DFT results

Zr8Ir5RhFe2 (space group Cm); DFT (r2SCAN); formation energy -0.65 eV per atom
trigonal CaBePH (space group #156); PBEsol+D3(BJ); formation energy -0.87 eV per atom
tetragonal calcium tungsten oxide Ca2WO4 (space group #139); DFT (PBEsol); formation energy -2.55 eV per atom
orthorhombic potassium lanthanum hafnium oxide KLaHf2O6 (space group #38); DFT-LDA (remark: doubtful: it includes the strain energy of another functional's geometry); formation energy -3.66 eV per atom
TaWSi2C4 (space group P3m1); DFT (PBEsol); formation energy 0.10 eV per atom
tetragonal Ni-Rh-Cu compound Ni4Rh5Cu (space group #123); hybrid DFT (HSE06) (remark: doubtful: it includes the strain energy of another functional's geometry); formation energy 0.16 eV per atom
orthorhombic ErSeBr (space group #59); PET-OMat-S+D3(BJ) (machine-learned potential) (remark: not the ground state); formation energy -2.02 eV per atom
orthorhombic lanthanum lutetium iridium sulfide LaLu5IrS2 (space group #38); DFT (r2SCAN); formation energy -0.96 eV per atom
monoclinic Ni-Sn compound Ni5Sn (space group #12), ferromagnetic order; BEEF-vdW (remark: doubtful: it includes the strain energy of another functional's geometry); formation energy -0.07 eV per atom
tetragonal potassium strontium antimonide KSrSb (space group #129); DFT-LDA; formation energy -0.77 eV per atom
cubic cesium cerium iodide Cs2CeI6 (space group #225); MS-B86bl; formation energy -1.45 eV per atom
orthorhombic copper manganese titanium sulfide Cu2MnTiS4 (space group #42); SevenNet-0+D3(BJ) (machine-learned potential); formation energy -0.75 eV per atom